1. O migration (outward) at Al3Ti(110) (Al termination), subsurface (up to 2.15 Å deep) → surface, most stable site of each, for the weakest-bound O at 10.0 atoms/nm² (7/cell), others still adsorbed: r2SCAN+rVV10 on rescaled rev-vdW-DF2 geometries (remark: not checked against measurements; the layer reconstructs the surface, and other reconstructions may be lower; metastable, as a structure with another adatom moved lies lower) overall activation energy (no ZPE) 0.69 eV
2. dissociative electron ionisation of an isolated SiHFClBr molecule into SiHFCl⁺, atomic bromine and 2 outgoing electrons: PBE0-D3(BJ)//ωB97X-D3(BJ) (remark: not checked against measurements) thermodynamic threshold (T = 0 K) 12.17 eV
3. amorphous InGaZn4O7 with an amorphous HfO2 overlayer, O vacancy with added NH (charge 0; 1.2 Å into the amorphous InGaZn4O7 from the interface; nearest its centre are H at 0.5 Å, N at 0.5 Å and Ga at 2.0 Å) in a stack: PBEsol on HSE06 geometries (remark: atoms' shifts narrowly missed their lab check; one small model of the interface) initial-state Zn 2p BE with the defect minus that without it, for one atom 3.5 Å from the defect center -0.01 eV, initial-state O 1s BE with the defect minus that without it, for one atom 3.7 Å from the defect center 0.05 eV
4. Ni3Sn [Pmmn], (101) top surface, current along [010], single crystal with fully diffuse surfaces, with the a axis shorter than b: r2SCAN + a Boltzmann size-effect model (remark: not checked against measurements; its bulk resistivity comes from a calculation that missed its lab check) thin-film resistivity at 295 K and 5 nm thickness 25.8 μΩ-cm, thin-film resistivity at 295 K and 10 nm thickness 17.8 μΩ-cm, thin-film resistivity at 295 K and 20 nm thickness 13.4 μΩ-cm
5. C54-TiSi2(111) slab with one Pt atom substituted at the Ti site 1.0 Å below its Si-terminated surface, crystal axes a, b, c in order of increasing length: BEEF-vdW on rescaled rev-vdW-DF2 geometries (remark: the same calculation in rev-vdW-DF2 missed its lab check on pure metals; the clean surface is partly reconstructed) ΔE_sub (Pt from Pt(s), Ti to Ti(s)) 0.28 eV, E_seg (vs. equivalent site 4.7 Å deep, negative when this site is preferred) -1.18 eV
6. cation-deficient wurtzite AlN with 2.08% of cation sites vacant to compensate Hf on 6.25% of cation sites, (0001) film, equibiaxial strain +1%, one SQS realization, cell contents Al44Hf3N48: r2SCAN meta-GGA (remark: the same calculation in r2SCAN+rVV10 missed its lab check) electromechanical coupling coefficient k_t² 11.5 %
7. monoclinic zirconium(IV) oxide, interstitial N (N_{i}), charge +1, C1 symmetry, atom: the defect's N, with 2 O and 2 Zr as neighbours: r2SCAN meta-GGA on-site force constant along the stiffest axis (all other atoms fixed) 26.5 eV/Å², self-force constant along the middle principal axis with the rest of the lattice frozen 16.8 eV/Å², smallest eigenvalue of the on-site force-constant matrix with all other atoms held fixed 13.3 eV/Å²
8. gas-phase reaction Ru3F15 → 3 RuF5: ωB97M-V//PBE0-D3(BJ) (remark: not checked against measurements; spin-contaminated; a ground state's spin is unsure) dissociation enthalpy ΔH_diss at 298 K 327.4 kJ/mol
9. protonolysis reaction SiH2I2(g) + HCOOH(g) → SiH2IOCHO(g) + HI(g): transition-state theory with Eckart tunneling on ωB97M-V//ωB97X-D3(BJ) (remark: this method missed its lab check on rates) log10 of the ratio of reaction rate to collision rate at 100 °C in the high-pressure limit -14.7, log10 of the ratio of reaction rate to collision rate at 200 °C in the high-pressure limit -12.7, log10 of the ratio of reaction rate to collision rate at 300 °C in the high-pressure limit -11.4, log10 of the ratio of reaction rate to collision rate at 400 °C in the high-pressure limit -10.5
10. bare (0001) face of ruthenium, (cyclopentadienyl)tris(dimethylamido)hafnium adsorbed on a full inhibitor layer of butanal (bound by butanal → C4H7O* + ½ H2; 3.8 per nm²), less one molecule per cell,, A = 1.57 nm², P = 10 Pa: transition-state theory on optB88-vdW//r2SCAN+rVV10 (remark: not checked against measurements; the inhibitors move aside, over an unknown barrier; with estimated vibrations) log10(equilibrium coverage) of the molecularly adsorbed species at 250 °C, as a fraction of sites and with reactions neglected -5.1
11. dissociative electron ionisation of an isolated S2Cl2 molecule into SSCl⁺, atomic chlorine and 2 outgoing electrons, parent molecule: disulfur dichloride: PBE0-D3(BJ)//ωB97X-D3(BJ) (remark: not checked against measurements) thermodynamic threshold (T = 0 K) 11.37 eV
12. cleavage of the GeI3–H bond in gas-phase GeHI3: ωB97M-V//ωB97X-D3(BJ) (remark: not checked against measurements) dissociation energy at 0 K 2.95 eV
13. SiCl4 on pristine cubic (bixbyite) Y2O3(111), coverage 0.52 × 10¹⁴ cm⁻², molecular state: RPBE-D3//r2SCAN+rVV10 (remark: not checked against measurements; at best metastable, as a reacted form is lower in r2SCAN+rVV10) adsorption energy, negative when adsorption is favourable -0.56 eV
14. isolated Cl⁰–Hg⁰ atom pair, for the lowest-energy unrestricted determinant found: scalar-relativistic r2SCAN number of spin-up minus spin-down electrons with the atoms 0.7 Å apart 1, number of spin-up minus spin-down electrons with the atoms 0.8 Å apart 1, number of spin-up minus spin-down electrons with the atoms 0.9 Å apart 1, number of spin-up minus spin-down electrons with the atoms 1 Å apart 1, number of spin-up minus spin-down electrons with the atoms 1.1 Å apart 1, number of spin-up minus spin-down electrons with the atoms 1.2 Å apart 1
15. a-InGaZnO4 obtained at a quenching rate of 3 K ps⁻¹, Zn atom (bonded to 3 O and 1 H; to 4 O without the defect; 1.88 Å from the defect) at an O vacancy holding one H (charge -1; as H on metal; the missing O was bonded to 1 Ga and 2 Zn; nearest metals Ga at 1.8 Å, Zn at 2.0 Å, Zn at 2.7 Å, Ga at 3.0 Å and Ga at 3.3 Å): r2SCAN meta-GGA (remark: not checked against measurements; a learned potential made the glass; metals trap two of the electrons, and in HSE06 such forms are almost never as stable as charge +1; includes a lasting rearrangement of the glass; without the cell's charged background, about 0.2 eV higher per unit of positive charge; with the core hole its sign may differ) Zn 1s binding energy shift in the initial-state approximation, relative to the Zn mean in the pristine film 0.89 eV, initial-state ΔBE(Zn 1s) vs. the same atom without the defect 0.65 eV
16. bare Co(0001), O atom (bonded to 3 Co of the surface) of reacted N2O (split into N2 (on Co) and O (on Co)), coverage 1.19 per nm²: RPBE ΔSCF on r2SCAN+rVV10 geometries (remark: not checked against measurements; other products may be lower) O 1s binding energy shift relative to O bonded to N in gas-phase N2O (work function of the adsorbate-free surface added) -7.37 eV
17. isolated Si⁰–Tc⁰ atom pair, for the lowest-energy unrestricted determinant found: scalar-relativistic r2SCAN spin-squared expectation value ⟨S²⟩ at 0.5 Å 0.76, spin-squared expectation value ⟨S²⟩ at 0.6 Å 0.77, spin-squared expectation value ⟨S²⟩ at 0.7 Å 0.76, spin-squared expectation value ⟨S²⟩ at 0.8 Å 0.76, spin-squared expectation value ⟨S²⟩ at 0.9 Å 0.76, spin-squared expectation value ⟨S²⟩ at 1 Å 0.76
18. H-terminated Si(100)-(2×1), one H per dimer atom, with 5.1 HCl per nm² adsorbed, 1.18 nm² supercell: r2SCAN+rVV10 (remark: a rebuilt layer, which a real surface needn't reach; from a provisional projection) mean Si–Si back-bond ICOHP before modification (intact bonds, lifted surface Si bonded to 3 added Cl) -5.06 eV, average ICOHP of the intact back bonds to Si after modification, for a lifted surface Si atom bonded to 3 added Cl -5.65 eV
19. hafnium(IV) silicate [I4_1/amd], Hf-site Cu (Cu_{Hf}), ground-state structure at each charge state q: r2SCAN meta-GGA (remark: the supercell may bias an open shell's anisotropy; not checked against measurements) slope of defect formation energy vs. (001) biaxial tensile strain, charge state -1, Fermi level at VBM 126 meV/%, strain derivative of the defect formation energy for uniaxial stress along [100] (tensile strain positive), charge state -1, EF at the VBM, minimum over defect orientations 55 meV/%, upper limit over orientations of the formation energy vs. tensile strain slope, uniaxial stress along [100], charge -1, Fermi energy at the valence band edge 65 meV/%
20. Cu4Y3Ge4 [Immm], r2SCAN-optimized geometry with lattice parameters a < b < c: HSE06 hybrid DFT ρ₀λ product along a (constant mean free path approximation) 21.8 ×10⁻¹⁶ Ω m², resistivity–mean free path product for transport along b, constant-λ approximation 32.9 ×10⁻¹⁶ Ω m², resistivity–mean free path product for transport along c, constant-λ approximation 45.0 ×10⁻¹⁶ Ω m², resistivity-mean free path product ρλ in the constant-λ approximation (from the orientationally averaged conductivity) 30.5 ×10⁻¹⁶ Ω m²
21. Pca2_1 Hf0.5Zr0.5O2:(La,Ge) with 6.25% La and 3.12% Ge on the cation sublattice and 1.56% charge-compensating V_O on the O sublattice, zero stress, one Zr15Hf14La2GeO63 special quasirandom structure (SQS): r2SCAN+rVV10 (remark: not checked against measurements) tr(ε∞)/3 4.81
22. bare (100)-oriented Si0.5Ge0.5 surface reconstructed into a p(2×2) pattern of tilted dimers, reaction SiH4 → SiH3* + H*, A = 1.22 nm², P = 10 Pa: transition-state theory on r2SCAN+rVV10 (remark: this method missed its lab check on sticking probabilities; a lower path may exist; one random arrangement of the alloy) log10 of the site-normalized net reaction rate in s⁻¹ at 150 °C, with competing channels neglected 1.6, log10 of the site-normalized net reaction rate in s⁻¹ at 250 °C, with competing channels neglected 1.6, log10 of the site-normalized net reaction rate in s⁻¹ at 350 °C, with competing channels neglected 1.6, log10 of the site-normalized net reaction rate in s⁻¹ at 450 °C, with competing channels neglected 1.6
23. rhodium aluminide [Pm-3m], isolated 0.63 nm thick (110) slab, slab of 3 atomic layers, ordered H adlayer (8 atoms/nm²) on the top surface: r2SCAN meta-GGA vertical distance of hydrogen above the slab's uppermost atom 1.01 Å, minimum distance between adsorbed H and its nearest Rh neighbor 1.84 Å, minimum distance between adsorbed H and its nearest Al neighbor 2.03 Å
24. one Nb adatom on free-standing monolayer h-BN with a four-atom hole (one N and its three neighbours) whose 6 rim atoms each carry one H, adatom at its adsorption site, supercell with 74 sheet atoms: r2SCAN+rVV10 highest occupied eigenvalue aligned to the electrostatic vacuum potential on the atom's side -3.62 eV, lowest unoccupied level relative to vacuum on the atom side -2.19 eV